Computed values

With hybrid DFT (HSE06), we obtain for monoclinic HgZn2AgMg2 (C2/m, #12) ((001) plane strained biaxially by +0.75%) an atomic volume of 19 Å^3/atom. With hybrid DFT (HSE06), we obtain for PdSnSb2 (Cmmm) an atomic volume of 24 Å^3/atom. Calculations on ScInSSe (R3m) with DFT-PBEsol yield a ΔHf of -1.3 eV/atom. With AM05, we obtain for orthorhombic AlCuPtRu (Pmmm, #47) a ΔHf of -0.4 eV/atom. With DFT-PBEsol, we obtain for tetragonal Ir6WTi (P4/mmm, #123) a density of states within about 0.2 eV of the Fermi energy of 0.367 states/eV per atom, a Hill-averaged shear modulus GH of 236.6 GPa, a Hill-averaged Young's modulus of 580.9 GPa, a C11 of 705.0 GPa, a C12 of 124.3 GPa and a C13 of 235.7 GPa. Calculations on trigonal Sc3N2 (P-3m1, #164) with PET-OMAD-S (machine-learned potential) (remark: without LO-TO splitting) yield a highest Γ-point phonon frequency of 534 cm^-1. With r²SCAN+SOC, we obtain for cubic Li4PdY (F-43m, #216) a ΔHf of -0.1 eV/atom. Calculations on tetragonal Al5GaP6 (P-4m2, #115) with DFT-PBEsol yield a lowest Γ-point phonon frequency excluding acoustic modes (imaginary reported as negative) of 77.14 cm^-1, a mean phonon thermal conductivity κph at a temperature of 300 K of 41.79 W/mK, a lattice thermal conductivity κ⊥ (normal to c) at 300 K of 47.66 W/mK, a lattice thermal conductivity κL along c at 300 K of 30.04 W/mK and a Tr(κL)/3 at 300 K with zero isotopic mass variance of 42.26 W/mK. With DFT-PBEsol, we obtain for Sr2AgGa (Fm-3m) a lowest Γ-point phonon frequency excluding acoustic modes (imaginary reported as negative) of 59.56 cm^-1, an electron-phonon coupling strength λ of 0.444 and a mean free path of electrons at 300 K of 4.764 nm. With r²SCAN+D3(BJ), we obtain for rhombohedral InBi3S6 (R3m, #160) ((0001) plane strained biaxially by +1.5%) a lattice parameter a of 4.017 Å, a lattice parameter c of 54.75 Å, a D_calc of 6.083 g/cm3, a mean nearest-neighbour (NN) spacing of 2.730 Å, a shortest Bi–neighbor distance in the first coordination shell of 2.716 Å and a longest Bi bond length in the first coordination shell of 2.979 Å. With AM05+SOC, we obtain for hexagonal CuAuZr (P-6m2, #187) an atomic volume of 16 Å^3/atom. Calculations on orthorhombic TlCsGeCl5Br (Imm2, #44) with hybrid DFT (HSE06) yield a calculated minimum direct energy gap of 3.142 eV.